First-principles data

In2Ga3P4As [R3m] by HSE12s -> calculated band gap 1.09 eV